First-principles data

| Compound | Symmetry | System | Method | Band gap calculated using r²SCAN+U with explicit 4f electrons [eV] |
|---|---|---|---|---|
| Ca2ErTaO6 | Pc, No. 7 | U: 5, valence: 3 | r²SCAN+U, with Er³⁺ and U = 5 eV | 4.96 |
| rhombohedral perovskite praseodymium aluminate | - | U: 5, valence: 3 | r²SCAN+U, with Pr³⁺ and U = 5 eV | 4.25 |